First-principles data

According to HSE06 on r²SCAN geometries, GaN (space group P63mc) doped with 1.2×10²¹ cm⁻³ Sn (2.78% of the N sublattice) (periodic array of neutral dopants, at the undoped r2SCAN lattice, no spin-orbit coupling) (remark: not checked against measurements) has a theoretical second-lowest majority-spin in-gap impurity band, mean energy above the VBM of 1.66 eV, a theoretical bottom of the second majority-spin impurity band from the bottom of the gap, above the valence-band edge of 1.43 eV, a theoretical E_top of the second-lowest majority-spin gap impurity band, referenced to EV of 1.92 eV, an electron occupancy of the next-to-lowest majority-spin impurity band in the gap of 100 %, a percentage of the second-lowest majority-spin gap impurity band residing on the Sn atom of 35 % and a neighbor-atom character around Sn of the second-lowest in-gap impurity band in the majority-spin channel of 23 %.
At the LAK on r²SCAN geometries level, Mn-doped SiGe (F-43m, 3.7×10²⁰ cm⁻³, 1.56% of Si sites substituted) (ordered alloy, periodic array of neutral dopants, at the undoped r2SCAN lattice, no spin-orbit coupling) (remark: not checked against measurements; the valence band edge is ill-defined) shows a theoretical second-lowest majority-spin in-gap impurity band, mean energy above the VBM of 0.44 eV, a theoretical bottom of the second majority-spin impurity band from the bottom of the gap, above the valence-band edge of 0.26 eV, a theoretical E_top of the second-lowest majority-spin gap impurity band, referenced to EV of 0.61 eV, an electron occupancy of the next-to-lowest majority-spin impurity band in the gap of 3 %, a percentage of the second-lowest majority-spin gap impurity band residing on the Mn atom of 21 % and a neighbor-atom character around Mn of the second-lowest in-gap impurity band in the majority-spin channel of 31 %.